With harmonic transition-state theory on optB88-vdW//rev-vdW-DF2, we obtain for the decomposition of chemisorbed or physisorbed CH3N(CH2)CHCH to surface-bound CH3N(CH)CHCH and H on Co/Si-terminated CoSi2(110) (remark: the same calculation in rev-vdW-DF2 missed its lab check on barriers) a base-10 logarithm of the forward reaction rate constant in s⁻¹ at 200 °C of 8.7, a base-10 logarithm of the forward reaction rate constant in s⁻¹ at 300 °C of 9.7, a base-10 logarithm of the forward reaction rate constant in s⁻¹ at 400 °C of 10.4 and a base-10 logarithm of the per-site reverse rate constant in s⁻¹ at 300 °C and unit coverages of 8.7. With r2SCAN, we obtain for a Ga vacancy near the interface of SiO2 on the polar faces of Al0.25Ga0.75N (5.8 Å into the Al0.25Ga0.75N from interface 1, the metal face, (0001), of Al0.25Ga0.75N against SiO2, at a site bonded to 4 N) (remark: one site in one model; the defect moves or rebonds away from this site; not converged with the cell's size; a broken-symmetry spin state; the same calculation in HSE06 missed its lab check) an effective Hubbard correlation energy U of the defect at charge +1 of -0.27 eV. With PBEsol, we obtain for a lone Co ad-atom on Rh(110) a nearest-neighbor Rh distance at the lowest-energy site of 2.39 angstrom, a vertical adatom height in the most favourable adsorption site, referenced to the clean surface's outermost atom of 1.10 angstrom, a Bader charge at the preferred adsorption site of 0.26 e and a size of the adatom's Hirshfeld spin moment at its lowest-energy binding site of 2.03 Bohr magnetons. Calculations on an ordered monolayer of the carboxylic acid C13H26O2 (R-COOH → RCOO* + H*, R = dodecyl, H* on a surface anion) on β-Ga2O3, clean (010) surface (1.46 molecules per nm², 1 per cell) with optB88-vdW on rev-vdW-DF2 geometries (remark: not checked against measurements; the uncoated surface has a lower, rebuilt form) yield a ΔE_rxn per molecule (vs uncoated surface + gas, negative if favourable) of -4.59 eV. With DD-PBE0 on HSE06 geometries, we obtain for the (O_N–C_N) defect complex in h-BN [#194] (at the measured lattice, charge +1, spin 1/2, about Cs symmetry) an integrated spin density summed over all B sites of 0.14 electrons, an integrated spin density summed over all C sites of 0.60 electrons, an integrated spin density summed over all N sites of 0.25 electrons and an integrated spin density summed over all O sites of 0.01 electrons. With r2SCAN, we obtain for AlN, layered hexagonal, buckling suppressed by constraint, cation-site dopants Li (2.08%) and Si (4.17%) (stress-free, one quasi-random Al45Si2LiN48 cell) (remark: not checked against measurements) a relative energy with respect to the wurtzite phase of 227.0 meV per formula unit. With r2SCAN, we obtain for an O atom (bonded to 2 In and 2 Ga; 2.37 Å from the defect) at interstitial H (charge -1; as H on metal; nearest metals Zn at 1.7 Å, Ga at 1.8 Å, In at 2.6 Å, Ga at 3.0 Å and Zn at 3.0 Å) in amorphous In-Ga-Zn oxide (In:Ga:Zn = 2:1:3) (remark: such values missed their lab check; a learned potential made the glass; usually not the lowest form at this charge; the sign means little, as η is near 1) a NQCC C_Q for ¹⁷O of -2.77 MHz and a ηQ of 1. With RPBE on r2SCAN geometries, we obtain for an extra Bi atom in amorphous Ru80P20 (relaxed from the largest voids, mean over sites) (remark: the same calculation in r2SCAN missed its lab check; a learned potential made the glass; other atoms move most in some hops; single hops understate the barrier to diffusion) a lowest hopping barrier (single jump) of 2.00 eV. Calculations on amorphous NbN with r2SCAN (remark: not checked against measurements; a learned potential made the glass) yield a density of 7.47 g/cm³ and a rough bulk modulus of 240 GPa. With LAK on r2SCAN geometries, we obtain for a Ga atom (bonded to 4 O; 3.71 Å from the defect) at an O vacancy holding one H (charge +1; as H on metal; the missing O was bonded to 1 In, 2 Ga and 1 Zn; nearest metals Ga at 1.8 Å, In at 2.3 Å, Ga at 2.8 Å, Zn at 2.9 Å and Zn at 3.2 Å) in amorphous indium gallium zinc oxide with an atomic ratio of In:Ga:Zn = 1:4:1 (remark: such values missed their lab check; a learned potential made the glass) a ⁷¹Ga quadrupole coupling constant (C_Q) of 33.0 MHz. Calculations on NiCl2* on Ni/Si-terminated NiSi(111) precovered with 7.8 Ni*/nm² (1.16 nm² cell) with rev-vdW-DF2 (remark: this method missed its lab check on clean surfaces; it may split as it lands) yield an energy of adsorption (negative = exothermic) of -4.47 eV. With LAK on r2SCAN geometries, we obtain for GaSb:Se (F-43m, [Se] = 1.1×10²¹ cm⁻³, 6.25% of the Sb sublattice) (periodic array of neutral dopants, at the undoped r2SCAN+rVV10 lattice, no spin-orbit coupling) (remark: not checked against measurements; the sampled k-points may miss some valleys) a Fermi energy measured from the bottom of the conduction band in the dopant-free host with as many added electrons and a uniform neutralizing background of 0.566 eV. With HSE06, we obtain for Re on Al's site in ScAl7N8 [Cm] (an ordered alloy, on the 2a site with 4 N neighbours at a mean 1.91 Å) (remark: spin-orbit coupling matters here, and is left out; less sure for a partly filled d or f shell; a charge may not be stable; the host's gap may be too narrow) a (2-/3-) defect level above the top of the valence band of 5.19 eV and a (2-/3-) defect level below the bottom of the conduction band of 0.16 eV. Calculations on a Zn atom (bonded to 3 O; to 4 O without the defect; 1.84 Å from the defect) at an O vacancy with one H 3.9 Å away (charge -1; as H on metal; the missing O was bonded to 3 Ga; the metals nearest to the vacant site are Ga at 1.3 Å, Ga at 1.5 Å, Zn at 1.8 Å, Zn at 3.2 Å and Zn at 3.3 Å) in amorphous Ga-Zn-O with Ga:Zn = 1:1 with r2SCAN (remark: not checked against measurements; a learned potential made the glass; metals trap two of the electrons; without the cell's charged background, about 0.2 eV higher per unit of positive charge; with the core hole its sign may differ) yield an initial-state Zn 1s core-level binding energy shift relative to the Zn average in the defect-free film of 0.77 eV and a ΔEB(Zn 1s, initial state) with respect to the same site in the defect-free cell of 0.95 eV. Calculations on gaseous HfCl4(NHMe2) (name: tetrachloro(dimethylamine)hafnium) with G0W0@ωB97X-D3(BJ)//ωB97X-D3(BJ) (remark: not checked against measurements) yield an ionization energy of occupied level 7, counted from the highest, degenerate levels grouped of 12.9 eV, an ionization energy of occupied level 8, counted from the highest, degenerate levels grouped of 13.8 eV, an ionization energy of occupied level 9, counted from the highest, degenerate levels grouped of 14.3 eV, an ionization energy of occupied level 10, counted from the highest, degenerate levels grouped of 14.6 eV, an ionization energy of occupied level 11, counted from the highest, degenerate levels grouped of 15.1 eV and an ionization energy of occupied level 12, counted from the highest, degenerate levels grouped of 16.4 eV. With ωB97X-D3(BJ), we obtain for the gas-phase protolysis Ti(NH2)Br3 + NH3 → Ti(NH2)2Br2 + HBr a reaction entropy ΔSr (298 K, 1 bar) of -12.9 J/(mol K) and a reaction zero-point energy change ΔE_ZPE of -10.0 kJ mol⁻¹.